DFT results

## tetragonal lanthanum copper phosphide LaCu₄P₃ (P4/nmm)
DFT-r2SCAN results
ħω_p: 2.89 eV
vF,rms: 5.68 ×10⁵ m/s
ρ·λ: 35.1 ×10⁻¹⁶ Ω m²
smallest intraband plasma frequency: 2.64 eV
maximum plasma frequency: 3.02 eV
ρλ product along the best axis: 33.3 ×10⁻¹⁶ Ω m²

## trigonal sodium lithium lead fluoride NaLiPbF₆ (P3̄1c)
DFT-r2SCAN results
Bader volume averaged over Na sites: 8.4 Å^3
Bader volume averaged over Li sites: 2.9 Å^3
Bader volume averaged over Pb sites: 13.1 Å^3
Bader volume averaged over F sites: 16.1 Å^3